Calculated properties

orthorhombic Sn₂BAs (Cmcm, #63) by DFT-r2SCAN -> DOS within ~0.2 eV of EF 0.410 states/eV per atom